Computed values

hydroxylated (-111) facet of m-HfO2 bearing 2.3 terminal and 2.3 bridging OH groups plus 2.3 adsorbed H2O per nm², Cl atom (in Cl3Si; bonded to Si) of reacted SiCl4 (split into Cl3Si (on Hf and O) and Cl (with no bond to the surface)), at a coverage of 0.76/nm² by PBEsol ΔSCF on r2SCAN+rVV10 geometries (remark: its lab check passed, but had no case like this; other products may be lower) => BE(Cl 2p3/2) relative to E_vac of the surface prior to adsorption (single-line experimental calibration) 203.19 eV